HSE06 run on C14 Laves phase ScTc₂ (space group P6₃/mmc, no. 194), neutral scandium vacancy (V_{Sc}), 36-atom cell finished: density of states within about 0.4 eV of the Fermi level = 0.645 states/eV per atom
r2SCAN run on HfZr₅N₆ (space group P6̄2m, no. 189) finished: formation energy = -1.67 eV/atom
PBEsol run on Al₄NAs₃ (space group C2, no. 5), neutral hydrogen in an interstitial position (Hᵢ), 48-atom cell, from the pure elements finished: formation energy = -0.42 eV
HSE06 run on CdGeN₂ (cadmium germanium nitride), (010)-oriented film, about 14 Å thick (on the ordered crystal's own axes), with Mg for the outermost Cd finished: computed band gap = 2.32 eV
TM run on HfTi₂SiC₄ (space group P3m1, no. 156), indium replacing titanium (In_{Ti}) (site 1 of 2), 1 in 8 (remark: doubtful: it includes the strain energy of another functional's geometry) finished: substitution energy = 3.64 eV
r2SCAN+SOC run on Th2Pd2In (space group P4/mbm) finished: density of states within about 0.4 eV of the Fermi level = 0.647 states/eV per atom
PBEsol+D3 run on In₂AsBi (space group I4̄2d, no. 122) (remark: doubtful: it includes the strain energy of another functional's geometry) finished: formation energy = -0.05 eV/atom
PBEsol run on CdZnO₂ (1 1 0) surface (space group Cmc2₁, no. 36), 9.1 Å film (remark: doubtful: the cells may differ in a second way, such as a distortion that only some of them made, so their differences needn't come from the stated change) finished: computed band gap = 0.49 eV